compound & system & method & remark & solution energy per Ga, taking up β-Ga₂O₃ and giving off monoclinic HfO₂ [eV per Ga] \\
\hline
a free-standing (100) film of 6 cation layers cut from polar orthorhombic (Pca21) Hf0.5Zr0.5O2 & polar axis c, Hf and Zr in alternate planes, 1×2 cell, bare, doped with 2 Ga for Hf and 1 O vacancy per 51 Å² cell, dopants in the middle layers & one-shot HSE06 on r2SCAN+rVV10 orbitals and geometries & not checked against measurements; the doped film is only metastable & 0.996 \\